Calculated properties

Compound; Space group; Method; Stiffness coefficient c11 [GPa]; Stiffness coefficient c12 [GPa]; Stiffness coefficient c13 [GPa]; Stiffness coefficient c22 [GPa]; Stiffness coefficient c23 [GPa]; Stiffness coefficient c33 [GPa]
Sc2Rh2Al; Immm, No. 71; r²SCAN; 203; 104; 113; 271; 59.6; 184
Cr2TaTe6; C2/m, No. 12; r2SCAN+rVV10; 34.9; 18.7; 19.3; 77.4; 17.4; 71.5